## amorphous SiO2 with 4.1 OH per nm², reaction O-[C4H12NSi]* + MoCl5 → O-MoCl4* + [C4H12NSi]Cl at a full inhibitor layer of bis(dimethylamino)dimethylsilane (bound by SiMe2(NMe2)2 + H* → SiC4H12N* + C2H7N; 2.1 per nm²), less one molecule per cell,, 1.45 nm² cell
HSE06-D3(BJ)//r2SCAN+rVV10 results
remark: not checked against measurements; its electronic state is in doubt; one patch of a glass that a learned potential made; the reference layer relaxed to a lower form; the slab has a lower form
ΔE_rxn (separated reactants → separated products): 0.17 eV

## the reaction NH2NH* → NH2* + NH* on Mo(111)
RPBE//rev-vdW-DF2 results
remark: not checked against measurements
reaction energy relative to isolated adsorbed species, without coadsorbate interactions: -1.81 eV

## the reaction CO* → C* + O* on Ru(0001) precovered with 5.9 CO per nm², 1.02 nm² cell
r2SCAN+rVV10//rev-vdW-DF2 results
remark: not checked against measurements
reaction energy relative to isolated adsorbed species, without coadsorbate interactions: -0.26 eV

## the reaction SiCl3* → SiCl2* + Cl* on Si-terminated Mo5Si3(110)
r2SCAN+rVV10//rev-vdW-DF2 results
remark: not checked against measurements
reaction energy relative to isolated adsorbed species, without coadsorbate interactions: -0.86 eV

## H-terminated Si(001)-(2×1) apart from the reaction site, with one As atom in the nearest equivalent top-layer site not bonded to the reaction site, reaction Cl* + H* → HCl(g) (recombinative desorption) at the two atoms of one dimer (Si-Cl and Si-H), As not H-terminated, 2.36 nm² slab cell
HSE06-D3(BJ)//r2SCAN+rVV10 results
remark: not checked against measurements
overall reaction energy, products separated: 3.00 eV
reaction energy, final state = products on the surface before desorption: 2.66 eV
product desorption energy: 0.33 eV

## otherwise clean Si(001)-2×1, with its top three layers of Ge, reaction Cl* + H* → HCl(g) (recombinative desorption) at neighbouring atoms of two dimers in one row (Ge-Cl and Ge-H), surface cell area 2.36 nm²
HSE06-D3(BJ)//r2SCAN+rVV10 results
remark: not checked against measurements; a state with two lone dangling bonds may have a lower, spin-polarized form
overall reaction energy, products separated: 1.66 eV
reaction energy, final state = products on the surface before desorption: 1.23 eV
product desorption energy: 0.43 eV

## elementary step CHNH* → CNH* + H* at the Hf/N-terminated (100) surface of HfN
rev-vdW-DF2 results
remark: not checked against measurements; the program warned about an electronic state
reaction energy relative to isolated adsorbed species, without coadsorbate interactions: 0.54 eV

## amorphous SiOCN with 11% H (modelled as Si40O40N18C10H14), reaction Si-N + HCl → Si-Cl + H-N of one molecule with one Si-N bond, at one 1.81 Å bond picked as typical, with the attacked Si bonded to 2 O and 2 N, and the leaving N to 3 Si at angles of 106° and 127° to the bond
r2SCAN on r2SCAN+rVV10 geometries results
remark: the same calculation in r2SCAN+rVV10 missed its lab check on reaction energies; the glass is a bond-switching model
energy of the product minus that of the free molecule plus the empty glass: 1.13 eV

## elementary step CH3NCH2CHN(CH2)CH3* → CH3N(CH2)CHCHNCH3* + H* at the Co/Si-terminated (100) surface of CoSi
r2SCAN+rVV10//rev-vdW-DF2 results
remark: not checked against measurements; the slab's lower magnetic state isn't used
reaction energy relative to isolated adsorbed species, without coadsorbate interactions: 0.01 eV

## hydroxylated monoclinic ZrO2(-111), with 4.5 bridging OH per nm², reaction C4H10O3P* + H2O → BuPO3H2 + OH* at a full inhibitor layer of butylphosphonic acid (bound by BuPO3H2 + OH* → PC4H10O3* + H2O; 4.5 per nm²), 1.33 nm² cell
ωB97M-V//r2SCAN+rVV10 results
remark: r2SCAN+rVV10 missed its lab check on layers' densities and losses; the reference surface relaxed to a lower form
reaction energy with the products still adsorbed, referenced to the separated reactants: 0.44 eV

## bare TiN(100), reaction WCl5 → WCl4* + Cl* at a full inhibitor layer of aniline (bound by aniline → C6H6N* + ½ H2; 4.5 per nm²), 1.78 nm² cell
r2SCAN+rVV10 results
remark: not checked against measurements
reaction energy with the products still adsorbed, referenced to the separated reactants: -0.55 eV

## otherwise clean Si(001)-2×1 under +3.0% in-plane strain, reaction SiH2Cl* → SiH2* + Cl* (decomposition of an adsorbed fragment; the group's Cl moves to a surface Si atom that is three or more bonds from its site, and its Si atom bonds to a surface Si atom that is two bonds from its site) at the two atoms of one dimer (Si-SiH2Cl and Si-Cl), surface cell area 2.51 nm²
HSE06-D3(BJ)//r2SCAN+rVV10 results
remark: not checked against measurements; a bare dimer is flat rather than buckled in some state; on this stretched face a flat dimer may be lower; the path was followed in a higher electronic state
energy change of the reaction: -0.58 eV